First-principles data

Q: What does optB88-vdW//r²SCAN+rVV10 give for the reaction O-H* + MoO2(acac)2 → O-MoO2(acac)* + Hacac (MoO2(acac)2 = bis(acetylacetonato)dioxomolybdenum) on TiN(111) + 1 ML O (next-layer N sites) + 1/3 ML H (on O) (cell footprint 1.62 nm²) (remark: r2SCAN+rVV10 missed its lab check on barriers; a structure isn't fully relaxed; other bonds change too; the path was followed in a higher electronic state)?
A: The TS energy relative to separated reactants is -0.21 eV.

Q: What does transition-state theory on optB88-vdW//r²SCAN+rVV10 give for the reaction [C6H6N]* + HfCl4 → Cl* + [C6H6N]HfCl3* at a full inhibitor layer of aniline (bound by aniline → C6H6N* + ½ H2; 3.5 per nm²), less one molecule per cell, on W(110) with a (2×1) overlayer of 0.5 ML O in threefold hollow sites (supercell area 1.70 nm², p_gas = 10 Pa) (remark: not checked against measurements; from a constrained structure, not a true saddle; with estimated vibrations)?
A: The E_a(from adsorbed state, 250 °C) in the Arrhenius rate law is 0.39 eV, the log10 k_fwd (k_fwd in s⁻¹, adsorbed reactant) at 250 °C is 9.4 and the log10 of the forward turnover frequency in s⁻¹ at 250 °C, neglecting the reverse reaction is 3.5.

Q: What does transition-state theory on ωB97M-V//r²SCAN+rVV10 give for the reaction [C6H5N]H* + Hf(NMe2)4 → [C6H5N]Hf(NMe2)3* + HNMe2 (Hf(NMe2)4 = tetrakis(dimethylamido)hafnium) at a full inhibitor layer of aniline (bound by aniline → C6H6N* + H*; 1.7 per nm²), less one molecule per cell, on pristine amorphous HfO2 (supercell area 1.19 nm², p_gas = 10 Pa) (remark: not checked against measurements; one patch of a glass that a learned potential made; the reference layer relaxed to a lower form; with estimated vibrations)?
A: The log10 k_fwd (k_fwd in s⁻¹, adsorbed reactant) at 250 °C is -0.3.

Q: What does transition-state theory on ωB97M-V//r²SCAN+rVV10 give for bis(1-dimethylamino-2-propoxo)nickel adsorbed on a full inhibitor layer of (dimethylamino)trimethylsilane (bound by SiMe3(NMe2) + H* → SiC3H9* + C2H7N; 0.7 per nm²) on methylated amorphous SiO2 with 2.8 Si-CH3/nm² and 1.4 OH/nm² (model of SiOCH) (cell footprint 1.45 nm²) (remark: not checked against measurements; one patch of a glass that a learned potential made; the slab may have a lower form; with estimated vibrations)?
A: The Arrhenius activation energy for molecular desorption (250 °C) is 0.89 eV, the decadic logarithm of the molecular desorption rate constant in s⁻¹ at 150 °C is 8.3, the decadic logarithm of the molecular desorption rate constant in s⁻¹ at 250 °C is 10.4 and the decadic logarithm of the molecular desorption rate constant in s⁻¹ at 350 °C is 11.8.

Q: What does transition-state theory on optB88-vdW//r²SCAN+rVV10 give for the reaction C5H7O2* + H* → Hacac at a full inhibitor layer of acetylacetone (enol) (bound by Hacac + OH* → C5H7O2* + H2O; 2.5 per nm²) on disordered RuO2 layer on Ru(0001), with 3.8 OH per nm² (a model of ruthenium's native oxide) (cell footprint 1.57 nm²) (remark: r2SCAN+rVV10 missed its lab check on layers' densities and losses; its electronic state is in doubt; one patch of a glass that a learned potential made; other bonds change too)?
A: The E_a for desorption of the gaseous product (Arrhenius, 250 °C) is 1.03 eV and the log10 of the first-order rate constant for desorption of the gaseous product in s⁻¹ at 250 °C is 9.7.

Q: What does optB88-vdW//r²SCAN+rVV10 give for MoF6 adsorbed on a full inhibitor layer of acetic acid (bound by AcOH → C2H3O* + O* + ½ H2; 3.9 per nm²) on bare Mo(110) (1.54 nm² cell) (remark: not checked against measurements; the adsorbed precursor is ionized, so this holds only at about one per cell)?
A: The molecular ΔE_ads (negative for binding) is -1.19 eV.

Task: estimate the optB88-vdW//r²SCAN+rVV10 result for the reaction C8H18O3P* + H2O → OctPO3H2 + OH* at a full inhibitor layer of octylphosphonic acid (bound by OctPO3H2 → PC8H18O3* + ½ H2; 5.4 per nm²) on bare Cu(111) slab (cell footprint 1.48 nm²) (remark: r2SCAN+rVV10 missed its lab check on layers' densities and losses; a higher saddle may lie on the way; an unconfirmed saddle; other bonds change too).
Answer: TS energy relative to separated reactants 0.55 eV

Task: estimate the transition-state theory on ωB97M-V//r²SCAN+rVV10 result for bis(acetylacetonato)dioxomolybdenum adsorbed on a full inhibitor layer of bis(dimethylamino)dimethylsilane (bound by SiMe2(NMe2)2 + H* → SiC4H12N* + C2H7N; 1.8 per nm²), less one molecule per cell, on a-Al2O3 with a surface OH coverage of 7.2 per nm² (cell footprint 1.11 nm²) (remark: not checked against measurements; crowded by its periodic images; one patch of a glass that a learned potential made; the slab has a lower form; with estimated vibrations).
Answer: Arrhenius activation energy for molecular desorption (250 °C) 2.01 eV, decadic logarithm of the molecular desorption rate constant in s⁻¹ at 150 °C -2.5, decadic logarithm of the molecular desorption rate constant in s⁻¹ at 250 °C 2.1 and decadic logarithm of the molecular desorption rate constant in s⁻¹ at 350 °C 5.2

Q: What does rev-vdW-DF2//r²SCAN+rVV10 give for the reaction O-H* + Mo(cht)(CO)3 → O-Mo(CO)3(cht·H)* (Mo(cht)(CO)3 = tricarbonyl(cycloheptatriene)molybdenum) on wurtzite CoO(0001) with 5.7 bridging OH per nm² (a model of cobalt's native oxide) (1.40 nm² cell) (remark: r2SCAN+rVV10 missed its lab check on barriers; includes a rearrangement of the surface; the adsorbed molecule has a nearly broken bond; this method nearly closes the oxide's gap)?
A: The E_a from the adsorbed state is 1.22 eV.

Q: What does transition-state theory on r²SCAN+rVV10 give for tricarbonyl(trimethylenemethane)ruthenium adsorbed on a full inhibitor layer of ethanol (bound by EtOH + OH* → C2H5O* + H2O; 3.4 per nm²) on amorphous MoO3 with 4.1 OH per nm² (a model of molybdenum's native oxide) (1.46 nm² cell, gas at 10 Pa) (remark: not checked against measurements; one patch of a glass that a learned potential made; with estimated vibrations)?
A: The common logarithm of the fraction of sites occupied by the intact molecule at equilibrium at 250 °C, disregarding reactions is -7.6.

Q: What does transition-state theory on optB88-vdW//r²SCAN+rVV10 give for tricarbonyl(trimethylenemethane)ruthenium adsorbed on clean tungsten-terminated WC(0001) (cell footprint 0.88 nm²) (remark: not checked against measurements; the adsorbed molecule has a nearly broken bond)?
A: The Arrhenius activation energy for molecular desorption (250 °C) is 5.72 eV, the decadic logarithm of the molecular desorption rate constant in s⁻¹ at 150 °C is -47.7, the decadic logarithm of the molecular desorption rate constant in s⁻¹ at 250 °C is -34.7, the decadic logarithm of the molecular desorption rate constant in s⁻¹ at 350 °C is -25.9 and the decadic logarithm of the molecular desorption rate constant in s⁻¹ at 450 °C is -19.5.

Q: What does transition-state theory on optB88-vdW//r²SCAN+rVV10 give for the reaction Hf(NMe2)4 → C8H23HfN4* + H* (by C-H scission; Hf(NMe2)4 = tetrakis(dimethylamido)hafnium) at a full inhibitor layer of CF3C2H4SH (bound by CF3C2H4SH → C3H4SF3* + ½ H2; 5.7 per nm²) on bare Ru(0001) slab (supercell area 1.57 nm², p_gas = 10 Pa) (remark: not checked against measurements; a surface atom is drawn up, over an unknown barrier; from a constrained structure, not a true saddle; with estimated vibrations)?
A: The E_a(from adsorbed state, 250 °C) in the Arrhenius rate law is 5.31 eV, the log10 k_fwd (k_fwd in s⁻¹, adsorbed reactant) at 250 °C is -42.5 and the log10 of the reactive sticking coefficient at 250 °C is -55.7.